Simulation summary

Calculations on W2MoSe4Te2 in P3m1, no. 156 ((0001) in-plane biaxial strain of +1.5%, no out-of-plane cell relaxation) with SCAN yield a mh* (harmonic average over directions) of 0.892 m0.
Calculations on LaPtSbO6 in P312, no. 149 with DFT-r2SCAN yield a volume per atom of 14.0 Å³ per atom.
With DFT-HSE06, we obtain for LaMnSiN in P4/nmm, no. 129 (ferromagnetic order) a magnetic moment per atom of 0.70 μ_B/atom.
With DFT-r2SCAN, we obtain for TiNi5Cu2 in I4/mmm (+1.6% biaxial strain in the (001) plane) a volume per atom of 11.2 Å³ per atom.
Calculations on Pb2ZnHgTe4 in P2/m with DFT-r2SCAN yield a cell parameter a of 7.617 Å, a lattice parameter b of 4.395 Å, a lattice parameter c of 7.642 Å, a volumetric mass density of 8.192 g/cm3, a mean nearest-neighbor separation of 3.031 Å and a lattice angle β of the conventional cell of 109.4 degrees.
Calculations on Ta5WCo4 in P4/mmm with MACE-MPA-0 (machine-learned potential) yield a G_VRH of 50.16 GPa, a Hill Young's modulus EH of 139.7 GPa, an elastic tensor component C11 of 306.4 GPa, an elastic tensor component C12 of 236.9 GPa, an elastic tensor component C13 of 169.3 GPa and an elastic tensor component C33 of 243.3 GPa.
Calculations on IrPdGe2Si2 in R-3m, no. 166 with DFT-PBEsol yield an electronic density of states near the Fermi level (within about 0.2 eV) of 0.252 states/eV per atom.
With DFT-r2SCAN, we obtain for Pb5CdSe6 (lead cadmium selenide) in C2/m, no. 12 an E_form of -0.67 eV atom⁻¹.